Simulation summary

Crystal & Symmetry & System & Theory & Result \\
\hline
HfPdCuSi2 & I-4m2 & (100) surface, 7.5 Å film & HSE06 hybrid DFT & computed band gap 0.0 eV \\
ZrSn₂S₄Se₂ & C2/m, #12 & 2D sheet, thickness 1 layer & HSE06+D3 & computed smallest direct gap 1.950 eV \\